First-principles data

H_i near the Al2SiO5/GaN(0001) interface, a-Al2SiO5 on N-face GaN(000-1), interface 2, 2.8 Å into the a-Al2SiO5, 1 O neighbours for q = +1, 1 Al for q = -1
functional: HSE
remark: one site in one model; not converged with the cell's size; its depth differs with its charge; this method missed its lab check; includes rebonding
mass-weighted displacement ΔQ between the charge states (+1/-1): 18.5 amu^½ Å

ordered AlSb0.125As0.875 (space group F-43m), hydrogen interstitial, ordered structure, atoms exchanged with the bulk elements
functional: rev-vdW-DF2 with HSE06 band edges
remark: a lower state may be missing; not checked against measurements
formation energy with Fermi level in mid gap: 0.93 eV
most stable charge with Fermi level in mid gap: -1 e

the reaction Rh(CH2CHCHCH2)(Cp)* + O* → Rh(CH2CHCCH2)(Cp)* + OH* on Rh(211) precovered with 7.9 O per nm², 1.78 nm² cell
functional: harmonic transition-state theory on RPBE//rev-vdW-DF2
remark: the layer rearranges into a higher form than its reference, and a lower one may exist; the barrier may be too high, as the path starts above the reactants' lowest state; may be too fast, as any rise to the separated fragments isn't counted
log10 of the forward rate constant in s⁻¹ (200 °C, per site at unit coverages): -5.5
log10 of the forward rate constant in s⁻¹ (300 °C, per site at unit coverages): -2.2
log10 of the forward rate constant in s⁻¹ (400 °C, per site at unit coverages): 0.1

Pca2₁ Hf0.5Zr0.5O2 with 12.5% Ga on cation sites, compensated by vacancies on 3.12% of O sites, biaxially strained (-2%) (001) film, single Hf14Zr14Ga4O62 SQS, coherent polarization reversal by exchange of the polar and nonpolar spacer layers
functional: r²SCAN+rVV10
mean travel of the anions relative to the cations: 0.469 Å
effective charge of an anion over its travel: -2.02 e

monolayer of SnS-type SnGeSe2 whose upper sublayer holds Ge and Se and whose lower sublayer holds Sn and Se, diagonal polar distortion, relaxed lattice parameters
functional: r²SCAN
remark: not checked against measurements
energy relative to the polar form: 72.37 meV per 4-atom cell

antipolar orthorhombic Pbca HfO2 with cation fractions of 6.25% lanthanum and 6.25% niobium, in-plane lattice fixed to the polar phase's (001) plane at +2% biaxial strain, most stable orientation of this phase, one Hf28La2Nb2O64 special quasirandom structure
functional: HSE06 on r²SCAN+rVV10 geometries
remark: not checked against measurements
energy relative to the polar Pca21 film: -5.0 meV per formula unit

clean InP(110), reaction MeOH → OMe* + H* (dissociative adsorption), cell cross-section 1.47 nm² parallel to the surface
functional: transition-state theory on RPBE//r²SCAN+rVV10
remark: r2SCAN+rVV10 missed its lab check on barriers
log10 of the rate constant of crossing the barrier in s⁻¹ (from the adsorbed state, 300 °C): 2.0
log10 of the rate constant of crossing the barrier in s⁻¹ (from the adsorbed state, 400 °C): 3.6

N adsorbed on clean Ir(100), coverage 13.6 nm⁻², reaction 1/2 N2(g) → N(surface), simulation cell with a 1.18 nm² cross-section parallel to the surface
functional: RPBE//r²SCAN+rVV10
remark: r2SCAN+rVV10 missed its lab check; a rebuilt layer, which a real surface needn't reach
mean reaction energy (from zero up to this coverage): 0.83 eV
mean reaction energy (from 10.2 per nm² up to this coverage): 1.71 eV

Pd_2/TiO2(110) (rutile, clean surface), lowest-energy structure found, unreacted with the surface
functional: r²SCAN+rVV10
remark: this method missed its lab check; depends on the slab's thickness
binding energy per atom against isolated adatoms (positive if bound): 0.37 eV
energy to detach one atom as an isolated adatom: 0.73 eV
binding energy per atom against free atoms (positive if bound): 2.37 eV

a-In–Ga–Zn–O with cation ratio In:Ga:Zn = 3:2:1, Ga atom (bonded to 4 O; 3.42 Å from the defect) at an O vacancy holding two H (charge 0; as two H on metals; the missing O was bonded to 1 In, 1 Ga and 1 Zn; nearest metals Ga at 1.8 Å, Zn at 1.9 Å, In at 2.2 Å, Ga at 3.2 Å and Ga at 3.5 Å)
functional: LAK on r²SCAN geometries
remark: such values missed their lab check; a learned potential made the glass
quadrupole coupling C_Q of ⁷¹Ga: 19.4 MHz

ion-pair dissociation channel e⁻ + InCl2(NC4H8) → InCl(NC4H8)⁺ + Cl⁻ + e⁻ (gas phase, cation as loosely bound fragments), ligand: pyrrolidino
functional: CCSD(T)//ωB97X-D3(BJ)
remark: not checked against measurements
thermochemical threshold energy at 0 K: 5.05 eV

adsorbate-free Ru(0001), surface Ru atom (bonded to 9 Ru, and to P of the adsorbate; 0.1 Å above the adsorbate-free surface's top heavy atom) beside intact adsorbed PCl3, coverage 0.99 × 10¹⁴ cm⁻²
functional: RPBE ΔSCF on r²SCAN+rVV10 geometries
remark: its lab check passed, but had no case like this; at best metastable, as a reacted form is lower
core-level Ru 3d5/2 binding energy (from the Fermi level, calibrated to one measured line): 279.81 eV
core-level Ru 3d5/2 binding-energy shift (relative to the substrate's own line): -0.19 eV

p(2×2) asymmetric-dimer phase of clean Si0.5Ge0.5(100), O atom (bonded to C, and to Si of the surface) of intact adsorbed HCOOH, coverage 0.82 × 10¹⁴ cm⁻²
functional: r²SCAN on r²SCAN+rVV10 geometries
remark: one random arrangement of the alloy
Bader charge of O (ground state): -1.35 e

Mo at the coincidence interface of Rh(111) with bcc Ta(110), one solute atom per 0.75 nm², matched at 6:5 surface cells, rotated by 19.5°, Ta strained by -0.4% and -2.4%
functional: RPBE
remark: the same calculation in r2SCAN missed its lab check; an idealized interface, with no sites tried inside the Ta; the conductor would break within itself first
Rice-Wang change in the work of separation per solute atom (negative if embrittling) (solute on the Ta fracture surface): 1.96 eV

Ga-Y co-doped wurtzite AlN with 4.17% Ga and 4.17% Y on the cation sites, zero stress, single Al44Ga2Y2N48 SQS, lowest-energy unconstrained switching path found, 48 f.u. reversed
functional: r²SCAN
remark: not checked against measurements
switching barrier: 82.7 meV per formula unit

gas-phase reaction [IrCl(cod)]2 → 2 IrCl(cod), cod: 1,5-cyclooctadiene
functional: a collision-limit estimate on ωB97M-V//PBE0-D3(BJ)
remark: not checked against measurements
log10 of an upper bound on the high-pressure rate constant in s⁻¹ (200 °C): -8.2
log10 of an upper bound on the high-pressure rate constant in s⁻¹ (300 °C): -3.1
log10 of an upper bound on the high-pressure rate constant in s⁻¹ (400 °C): 0.4

bixbyite In2O3 (space group Ia-3), Rh on In's site, charge +1, spin 1/2, on the In site with 6 O at a mean 2.18 Å, about Ci symmetry, nucleus: O with 1 Rh at 2.00 Å and 3 In at 2.21 to 2.28 Å, 2.0 Å from the atom with the most spin, mean of 2 alike
functional: DD-PBE0 on HSE06 geometries
isotropic ¹⁷O hyperfine coupling a: -1.94 MHz
axial ¹⁷O hyperfine coupling b (A∥ = a + 2b): -7.00 MHz
quadrupole coupling eQVzz/h of ¹⁷O: -4.50 MHz
net spin on the atom (in its Voronoi cell): 0.035 electrons

RuO2/o-Hf0.5Zr0.5O2/RuO2 stack in short circuit ((001)-oriented Pca2_1 film, O-terminated (100) electrodes), 8 cation planes thick, ordered alloy, rutile RuO2 strained to fit the film, abrupt single-domain model, polarization counted from cubic fluorite, with 1/2 H added for each outermost cation at its top interface, polarized away from the top interface, at the interface that the polarization points away from
functional: r²SCAN+rVV10
remark: not checked against measurements; the film reconstructed here
areal density of contacts from the film's Zr to the electrode's O: 5.0 per nm²
shortest length of contacts from the film's Zr to the electrode's O: 2.11 Å
mean length of contacts from the film's Zr to the electrode's O: 2.29 Å
areal density of contacts from the film's Zr to the electrode's Ru: 6.3 per nm²
shortest length of contacts from the film's Zr to the electrode's Ru: 2.95 Å
mean length of contacts from the film's Zr to the electrode's Ru: 3.35 Å

Al substituting for Cu at the metastable form of the coincidence interface of Al-terminated θ-CuAl2(001) with Ta-terminated WC-type TaN(0001), one antisite atom per 1.08 nm², 3:15 coincidence of surface cells, 15° rotation, TaN strained by 0.1% and -3.7%
functional: GGA-PBEsol
remark: the same calculation in r2SCAN missed its lab check; an idealized interface, with no sites tried inside the TaN; the clean interface may be only metastable; the fracture surfaces are metastable; a lower, rearranged form on a fracture surface isn't counted; may depend strongly on the coverage; the conductor would break within itself first
Rice-Wang change in the work of separation per antisite atom (negative if embrittling) (antisite atom on the TaN fracture surface): -0.09 eV

Al3Pt2 (space group P-3m1), vacancy-oxygen pair (Vac_Al–O_i), Al(2d) vacancy
functional: r²SCAN
remark: only metastable, as the same atoms are lower as a pair
relaxation volume (180-site supercell): 3.3 Å³
distance from the defect atom to the nearest Al atom: 1.89 Å
distance from the O defect atom to the center of the vacant site: 2.14 Å
Bader charge of the O defect atom: -1.62 e

a-In–Ga–Zn–O with cation ratio In:Ga:Zn = 2:1:3, Zn atom (bonded to 6 O at 1.91 to 2.27 Å), defect-free quenched configuration #3
functional: r²SCAN
remark: such values missed their lab check; a learned potential made the glass
quadrupole coupling C_Q of ⁶⁷Zn: -26.0 MHz
field-gradient asymmetry η: 0.20

bond-breaking step that turns adsorbed CH3CH(CH3)CH(CH3)CH3 into adsorbed CH3CH(CH3)C(CH3)CH3 plus hydrogen adatom on Al/Ru-terminated RuAl(110)
functional: harmonic transition-state theory on rev-vdW-DF2
remark: this method missed its lab check on barriers
log10 of the forward rate constant in s⁻¹ (200 °C): 3.6
log10 of the forward rate constant in s⁻¹ (300 °C): 5.2
log10 of the forward rate constant in s⁻¹ (400 °C): 6.3
log10 of the backward rate constant in s⁻¹ (300 °C, per site at unit coverages): 6.8
log10 of the reaction probability per collision from the gas (300 °C): -4.6

Si dangling bond with three N back-bonds plus an added H atom near the interface between Si3N4 and the polar faces of Al0.25Ga0.75N, interface 2 between Al0.25Ga0.75N (N face, (000-1)) and amorphous Si3N4, 1.0 Å into the Si3N4
functional: HSE
remark: one site in one model; a lower structure may be missing; not checked against measurements
passivation reaction energy (negative if exothermic) exchanging atoms with H2 molecules (Fermi level at mid-gap of Al0.25Ga0.75N): -0.30 eV

monoclinic arsenic(III) selenide, gold incorporated on the arsenic sublattice, 4e Wyckoff site, 3 Se neighbours, mean distance 2.43 Å
functional: DD-RSH-CAM
remark: a lower state may be missing
zero phonon line (electron capture at charge 0): 1.32 eV
relaxation energy (electron capture at charge 0): 0.25 eV
mean phonon energy (electron capture at charge 0): 16 meV
lower bound on the Huang Rhys factor (electron capture at charge 0): 15.5
classical barrier to nonradiative capture (electron capture at charge 0): 1.16 eV
emission peak if radiative (electron capture at charge 0): 1.07 eV

unsupported (100) nanosheet comprising 6 cationic layers of orthorhombic Pbcn-Hf0.5Zr0.5O2, indexed with a = 4.9 Å, b = 5.7 Å, c = 5.2 Å, alternating Hf/Zr layers, coverage of 1 HF per 30 Å² surface cell on each side
functional: PBEsol on r²SCAN+rVV10 geometries
remark: not checked against measurements
surface energy (mean of both faces, relative to the crystal and free HF at 0 K): 0.57 J/m²
energy relative to the bulk monoclinic (P21/c) phase and free HF at 0 K: 321.6 meV per cation
energy of the crystal that it was cut from relative to the bulk monoclinic (P21/c) phase: 146.2 meV per cation

otherwise H-covered diamond(110), reaction H(g) + SiH2Cl* → SiH2* + HCl(g) (abstraction by a radical) at a surface C atom, a neighbouring C bears H, 1.07 nm² cell
functional: transition-state theory on rev-vdW-DF2//r²SCAN+rVV10
remark: r2SCAN+rVV10 missed its lab check on barriers
log10 of the rate of crossing the barrier in s⁻¹ (from the gas at 1 Torr, per free site, 700 °C): 4.7
log10 of the rate of crossing the barrier in s⁻¹ (from the gas at 1 Torr, per free site, 900 °C): 4.9
log10 of the rate of crossing the barrier in s⁻¹ (from the gas at 1 Torr, per free site, 1100 °C): 5.0

amorphous ternary oxide containing gallium and zinc in a mole ratio of 1 to 5, O atom (bonded to 1 Ga and 3 Zn at 1.84 to 2.22 Å), defect-free quenched configuration #6
functional: HSE06 on r²SCAN geometries
remark: such values missed their lab check; a learned potential made the glass
quadrupole coupling C_Q of ¹⁷O: 1.59 MHz

tetragonal barium titanium oxide (space group P4mm), palladium incorporated on the barium sublattice, each chemical potential set to the energy per atom of the pure element
functional: rev-vdW-DF2 with HSE06 band edges
remark: the perfect host is probably unstable at 0 K; not checked against measurements
formation energy with Fermi level in mid gap: 7.38 eV
most stable charge with Fermi level in mid gap: 0.00 e

Y/Nb co-substituted Pca2₁ HfO2 (Y on 6.25% of cation sites, Nb on 6.25% of cation sites), (001) layer under equibiaxial strain of -2%, one Hf28Y2Nb2O64 special quasi-random cell, domain-wall-free switching through Pbcm with oxygen displaced across the cation layers
functional: HSE06 on r²SCAN+rVV10 geometries
remark: not checked against measurements
switching barrier: 158.1 meV per formula unit

reactant complex of the gas-phase abstraction Ni(tmeda)Cl2 + Cl → Ni(CH3N(CH3)CH2CHN(CH3)CH3)Cl2 + HCl, doublet; tmeda: tetramethylethylenediamine
functional: PBE0-D3(BJ)//ωB97X-D3(BJ)
remark: not checked against measurements; spin-contaminated
enthalpy at 298 K relative to the separated reactants: -90.6 kJ/mol

H2 adsorbed at 8.8 H nm⁻² precoverage on the Al-terminated γ-TiAl(110) surface, 1.37 nm² of surface per periodic cell
functional: rev-vdW-DF2
remark: this method missed its lab check on clean surfaces
adsorption energy (negative if bound): -0.05 eV
change in adsorption energy from the clean surface (positive if weaker): 0.00 eV

GaN (gallium mononitride) (space group P63mc), periodically ordered alloy containing 1 Sc_Ga per 4 Ga lattice sites, wurtzite-derived Ga3ScN4 cell in P3m1, no net charge, (0001) planes fully occupied by scandium, shear loading along [-12-10] on (10-10), relaxed so that only the applied shear stress remains
functional: r²SCAN
remark: a metastable form, as the cell has a lower one with no load
distance between the Ga-N neighbours that the load stretches most (at 17.5% shear strain): 2.037 Å
distance between the Ga-N neighbours that the load stretches most (at 21% shear strain): 2.047 Å
distance between the Ga-N neighbours that the load stretches most (at 23.1% shear strain): 2.053 Å
distance between the Ga-N neighbours that the load stretches most (at 24.5% shear strain): 2.057 Å
distance between the Ga-N neighbours that the load stretches most (at 26.2% shear strain): 2.062 Å
distance between the Ga-N neighbours that the load stretches most (at 28% shear strain): 2.067 Å